Calculated properties

Within r2SCAN+U, tetragonal CrMoO4F (space group P4/nmm, tetragonal) is found to have an electron band mass of 2.20 m_e. monoclinic Na2DyBiS4 (space group P2/m, monoclinic) was studied in r2SCAN, where its electron band mass equals 0.44 m_e. triclinic C10H13Cl2N3O4 (space group P-1, triclinic) was studied in r2SCAN+rVV10, where its electron band mass equals 8.00 m_e. CsNiVBr6 (space group C2) was studied in r2SCAN+U+rVV10, where its electron band mass equals 8.00 m_e. tetragonal La4NiAl3O12 (space group I4/mmm, tetragonal) was studied in r2SCAN+U, where its electron band mass equals 5.60 m_e. Within r2SCAN, monoclinic NaYO2 (space group C2/c, monoclinic) is found to have an electron band mass of 0.84 m_e. triclinic C13H17NO4 (space group P-1, triclinic) was studied in r2SCAN+rVV10, where its electron band mass equals 6.00 m_e. Within r2SCAN+rVV10, monoclinic Rb2Hg2Te2S (space group C2/m, monoclinic) is found to have an electron band mass of 0.29 m_e. orthorhombic Ag3WCl8 (space group C222, orthorhombic) was studied in r2SCAN+U+rVV10, where its electron band mass equals 2.50 m_e. monoclinic Cs2Mo3O(PO4)(P2O7)2 (space group P21/m, monoclinic) was studied in r2SCAN+U, where its electron band mass equals 8.60 m_e. monoclinic C4H20MnN4Te2 (space group C2/c, monoclinic) was studied in r2SCAN+rVV10, where its electron band mass equals 6.70 m_e. Within r2SCAN, tetragonal LaBi2O4Br (space group P4/mmm, tetragonal) is found to have an electron band mass of 0.29 m_e. monoclinic Li2BaHfCl8 (space group C2/m, monoclinic) was studied in r2SCAN+rVV10, where its electron band mass equals 2.90 m_e. La2BeGa2O7 (space group P-421m) was studied in r2SCAN, where its electron band mass equals 0.52 m_e. Within r2SCAN, AlTiNbO6 (space group P42nm) is found to have an electron band mass of 1.60 m_e. Within r2SCAN, Mg4(CN2)N2 (space group Pnma) is found to have an electron band mass of 0.45 m_e. orthorhombic RbCu2H3 (space group Cmcm, orthorhombic) was studied in r2SCAN, where its electron band mass equals 0.45 m_e. SrWO4 (space group Cmc21) was studied in r2SCAN, where its electron band mass equals 1.30 m_e. Within r2SCAN+rVV10, monoclinic NpSbBr6 (space group C2, monoclinic) is found to have an electron band mass of 48.00 m_e. monoclinic AcBiAs2 (space group Pm, monoclinic) was studied in r2SCAN+rVV10, where its electron band mass equals 0.20 m_e. monoclinic Tl2BaMoCl8 (space group P2/m, monoclinic) was studied in r2SCAN+U+rVV10, where its electron band mass equals 2.10 m_e. tetragonal KPbPuCl6 (space group P42nm, tetragonal) was studied in r2SCAN+rVV10, where its electron band mass equals 15.00 m_e. Within r2SCAN+rVV10, tetragonal FrLiZnSe2 (space group I-4m2, tetragonal) is found to have an electron band mass of 0.20 m_e. Within r2SCAN, orthorhombic SrCu3O4 (space group Cmmm, orthorhombic) is found to have an electron band mass of 1.10 m_e. Within r2SCAN+rVV10, monoclinic RbK2TlBr4 (space group P2/m, monoclinic) is found to have an electron band mass of 0.64 m_e. Within r2SCAN+U, monoclinic CuMn(SeO4)2 (space group C2/m, monoclinic) is found to have an electron band mass of 3.40 m_e. monoclinic K2AcPuO6 (space group P21/c, monoclinic) was studied in r2SCAN, where its electron band mass equals 20.00 m_e. Within r2SCAN, monoclinic BaGaTaO5 (space group C2/c, monoclinic) is found to have an electron band mass of 0.83 m_e. Within r2SCAN, orthorhombic GaSiF5 (space group Immm, orthorhombic) is found to have an electron band mass of 1.10 m_e. monoclinic Ba2CaCu3F14 (space group C2/c, monoclinic) was studied in r2SCAN, where its electron band mass equals 17.00 m_e. Within r2SCAN+rVV10, monoclinic MgGa2Te2Se2 (space group C2, monoclinic) is found to have an electron band mass of 0.31 m_e. triclinic C4H7ONICl (space group P-1, triclinic) was studied in r2SCAN+rVV10, where its electron band mass equals 8.70 m_e.